Ba2RuFeS6 [Fm-3m]; TASK; density of states within about 0.2 eV of the Fermi level: 0.359 states/eV per atom; spin polarisation near the Fermi level: -60.29 %; largest spin moment on one atom: 3.629 μB
L12 PdCu3, -1% uniaxial strain along [001]; mBEEF; density of states within about 0.2 eV of the Fermi level: 0.371 states/eV per atom; mean Fermi velocity: 7.137 10⁵ m/s
SrCoGaO6 [P312], on the lattice of SrIrGaO6; r²SCAN; density of states within about 0.2 eV of the Fermi level: 0.683 states/eV per atom; spin polarisation near the Fermi level: -100 %; largest spin moment on one atom: 1.384 μB
MnFe5Tl4 [P4/mmm]; HISS (remark: doubtful: it relaxed to a cell whose proportions differ from the given one's by over 8%); density of states within about 0.2 eV of the Fermi level: 0.274 states/eV per atom; spin polarisation near the Fermi level: -21.17 %; largest spin moment on one atom: 4.270 μB
WCd6 [Fm-3m]; OFR2; density of states within about 0.2 eV of the Fermi level: 0.583 states/eV per atom
Zr5MnRh4 [P4/mmm]; HSE (remark: doubtful); density of states within about 0.2 eV of the Fermi level: 0.517 states/eV per atom
Sc2Mg3Ge [Pm]; HSE; density of states within about 0.2 eV of the Fermi level: 0.667 states/eV per atom
Hf2TiO [Cc], on the lattice of Hf2ZrO; GGA-PBEsol; density of states within about 0.2 eV of the Fermi level: 0.441 states/eV per atom; shear modulus (Hill average): 57.59 GPa; Young's modulus (Hill average): 147.3 GPa; Poisson's ratio (Hill average): 0.279; longitudinal speed of sound in a polycrystal: 4.274 km/s; transverse speed of sound in a polycrystal: 2.367 km/s
Ca2Ru2Zn [Immm]; GGA-PBEsol; density of states within about 0.2 eV of the Fermi level: 0.393 states/eV per atom
Pt2Fe5Pd3 [P2/m]; AM05+SOC; density of states within about 0.2 eV of the Fermi level: 0.672 states/eV per atom; largest spin moment on one atom: 2.881 μB; largest orbital moment on one atom, in size: 0.069 μB
MgBiF6 [C2/m]; LDA; density of states within about 0.2 eV of the Fermi level: 0.524 states/eV per atom
CrFePt6 [P4/mmm], +1.6% biaxial strain in the (110) plane; v2-sregTM; density of states within about 0.2 eV of the Fermi level: 1.077 states/eV per atom; spin polarisation near the Fermi level: 28.37 %; largest spin moment on one atom: 3.363 μB
BiVSe4 [C2/m], on the lattice of BiTaSe4; rev-vdW-DF2; density of states within about 0.2 eV of the Fermi level: 0.692 states/eV per atom; spin polarisation near the Fermi level: 50.59 %; largest spin moment on one atom: 0.642 μB
BaSrCaLaTe4 [P2/m]; HISS; density of states within about 0.2 eV of the Fermi level: 0.291 states/eV per atom
Co2Ni2Cu3 [Imm2], -1.5% uniaxial strain along [001], other dimensions held; GGA-PBEsol; density of states within about 0.2 eV of the Fermi level: 1.056 states/eV per atom; spin polarisation near the Fermi level: -67.11 %; largest spin moment on one atom: 1.653 μB; energy relative to the unstrained cell: 2.736 meV/atom; uniaxial stress, positive in tension: -5.629 GPa
Ag3Cu4 [I4/mmm], -3% biaxial strain in the (001) plane, other dimensions held; r²SCAN; density of states within about 0.2 eV of the Fermi level: 0.276 states/eV per atom; energy relative to the unstrained cell: 22.74 meV/atom; mean in-plane stress, positive in tension: -9.029 GPa
Cs2CuCl3Br [I4mm]; LDA; density of states within about 0.2 eV of the Fermi level: 0.502 states/eV per atom
Co2NiAl5 [I4mm], +2.4% uniaxial strain along [100]; r2SCAN+rVV10; density of states within about 0.2 eV of the Fermi level: 0.451 states/eV per atom
AuSbSe [C2/m]; rMGGAC; density of states within about 0.2 eV of the Fermi level: 0.187 states/eV per atom
CaNiN [P4/mmm], +0.8% uniaxial strain along [001]; r²SCAN; density of states within about 0.2 eV of the Fermi level: 0.498 states/eV per atom; mean Fermi velocity: 4.608 10⁵ m/s; energy relative to the unstrained cell: 1.416 meV/atom; uniaxial stress, positive in tension: 3.840 GPa
CuSi [P63/mmc]; SCAN (remark: doubtful); density of states within about 0.2 eV of the Fermi level: 0.354 states/eV per atom
ZrTiZnGa [I-4m2], -1.2% biaxial strain in the (001) plane; LDA; density of states within about 0.2 eV of the Fermi level: 0.738 states/eV per atom; mean Fermi velocity: 3.636 10⁵ m/s; energy relative to the unstrained cell: 1.926 meV/atom; mean in-plane stress, positive in tension: -1.760 GPa
Lu2ZrTaN4 [P2/m]; r²SCAN; density of states within about 0.2 eV of the Fermi level: 0.280 states/eV per atom
TiRhCu4 [F-43m]; WC; density of states within about 0.2 eV of the Fermi level: 0.763 states/eV per atom
Hf2TiSe6 [C2/m]; LDA; density of states within about 0.2 eV of the Fermi level: 0.165 states/eV per atom
Ti3Ge [Pm-3n]; HSE; density of states within about 0.2 eV of the Fermi level: 0.868 states/eV per atom
ScTiZr6 [P-6m2]; SCAN; density of states within about 0.2 eV of the Fermi level: 0.738 states/eV per atom
LaNiAs [P6_3/mmc], on the lattice of LaNiSb; GGA-PBEsol; density of states within about 0.2 eV of the Fermi level: 0.391 states/eV per atom; largest spin moment on one atom: 0.000 μB
Ta2WGe2 [P4/mbm]; r²SCAN; density of states within about 0.2 eV of the Fermi level: 0.489 states/eV per atom; shear modulus (Hill average): 107.3 GPa; Young's modulus (Hill average): 276.3 GPa; elastic constant C11: 354.6 GPa; elastic constant C12: 161.8 GPa; elastic constant C13: 160.5 GPa
Cu [Fm-3m], +3% uniaxial strain along [001]; LDA; density of states within about 0.2 eV of the Fermi level: 0.288 states/eV per atom; mean Fermi velocity: 11.16 10⁵ m/s; energy relative to the unstrained cell: 2.955 meV/atom; uniaxial stress, positive in tension: 3.047 GPa
AgSnSb [P3m1]; vdW-DF2; density of states within about 0.2 eV of the Fermi level: 0.537 states/eV per atom; mean Fermi velocity: 6.916 10⁵ m/s
NiFe3O6 [Cmmm]; PBEsol+SOC; density of states within about 0.2 eV of the Fermi level: 0.816 states/eV per atom; largest spin moment on one atom: 3.251 μB; largest orbital moment on one atom, in size: 0.114 μB